We ran HISS+SOC on Ti2RhPtCuAgAl2 (space group #82) and found that its density of states N(E) averaged over approximately EF ± 0.4 eV is 0.389 states/eV per atom.